{"compound": "ordered AlP0.6As0.4 (010) surface", "space_group": "Cm", "system": "7.8 Å film", "method": "r2SCAN+D3(BJ)", "ionization energy [eV]": 5.86}
{"compound": "Rb2NiBr5", "space_group": "I4mm", "system": "(100) surface, 7.4 Å film", "method": "hybrid DFT (HSE06)", "ionization energy [eV]": 7.02}